Formula; Symmetry; System; Method; Calculated band gap [eV]
CdZnS2; P-4m2; on the lattice of CdZnSe2; PBE+D2; 0.93